First-principles data

HSE06+D3 run on W2NbS5Cl (space group P-3m1) finished: net moment = 0.00 μB/atom